Calculated properties

We ran DFT-PBEsol on MnCuTe2 (manganese copper telluride) (space group P4/mmm) and found that its density is 7.435 g/cm³, its mean distance to the nearest neighbour is 2.747 Å, its lattice constant a is 3.885 Å, its lattice constant c is 5.531 Å and its mean distance from the Mn site to its 6 nearest neighbours is 2.753 Å. We ran DFT (LDA) on VOF (space group R-3m) and found that its density is 5.211 g/cm³, its mean distance to the nearest neighbour is 2.041 Å, its lattice constant a is 3.327 Å, its lattice constant c is 17.14 Å and its shortest distance from V to another atom is 1.996 Å. Experimentally, VOF (rutile, P42/mnm) has a density of 4.46 g/cm³ (directly observed density).